DFT results

formula	symmetry	method	remark	formation energy [eV atom⁻¹]
FeIrPt2	Fm-3m	SevenNet-0 (machine-learned potential)	-	0.09
Cd2AsBr	R3m	DFT (r2SCAN)	doubtful: it includes the strain energy of another functional's geometry	-0.47
Ba<sub>2</sub>SnGeF<sub>8</sub>	P4mm, #99	r²SCAN+rVV10	-	-3.32
La<sub>2</sub>Fe<sub>3</sub>AuSi<sub>4</sub>	P-4m2, #115	DFT (r2SCAN)	not the ground state; doubtful	-0.52
Co<sub>3</sub>Pt<sub>2</sub>Ni<sub>3</sub>	P4mm, #99	DFT (LDA)	-	-0.06
beta-Sn<sub>3</sub>N<sub>4</sub>	-	PBE+D3(BJ)	doubtful: it includes the strain energy of another functional's geometry	0.18
MgY2NiAg	Cmmm	BLYP	-	-0.45
ZrSnTe<sub>4</sub>	P-4m2, #115	SevenNet-l3i5 (machine-learned potential)	-	-0.39